First-principles data

[HSE06-D3(BJ)//r²SCAN+rVV10] (2×1)-reconstructed Si(100) carrying one F on every dimer atom, etch step (*Si)2(*SiF)Si• + ClF3(g) → (*Si)2(*SiF)SiF + ClF2(g) (the dangling bond taking F from ClF3), 1.18 nm² cell (remark: this method missed its lab check on barriers; a structure isn't fully relaxed; no saddle was found; other bonds change too; semilocal DFT tends to lower or remove radicals' barriers): largest cumulative energy rise from any state to a later one on the reaction and desorption pathway = 2.25 eV
[rev-vdW-DF2] inward hopping of C at the Rh (110) facet, 1.6 C atoms/nm², from its most stable site on the surface to that up to 2.15 Å deep: overall energy barrier without zero-point correction = 0.89 eV, ZPE correction to E_a = -0.02 eV, attempt frequency ν_0 (T = 300 °C) = 7.3e+12 s⁻¹
[rev-vdW-DF2//r²SCAN+rVV10] amorphous HfO2 with an OH coverage of 6.7 nm⁻², etch step *Hf + *OH + HF(g) → *Hf-F + H2O(g) (HF turning OH into H2O), 1.19 nm² cell (remark: not checked against measurements; a better way to the gas may need less; one patch of a glass that a learned potential made; other bonds change too): largest cumulative energy rise from any state to a later one on the reaction and desorption pathway = 0.83 eV
[HSE06-D3(BJ)//r²SCAN+rVV10 with a ωB97M-V cluster correction] α-cristobalite SiO2 cut along the (101) plane and hydroxylated to 4.9 Q³ Si–OH groups per nm², etch step (*O)3HfF + HF(g) + H2O(g) → (*O)2HfF2···*OH + H2O(g) (HF adding across the Hf-O back bond, with H2O as the proton's relay; Hf in place of the reacting Si atom), 1.63 nm² cell (remark: r2SCAN+rVV10 missed its lab check on barriers; a better way to the gas may need less; no saddle was found): max(E_later − E_earlier) over all pairs of states on the reaction pathway, desorption included = 0.80 eV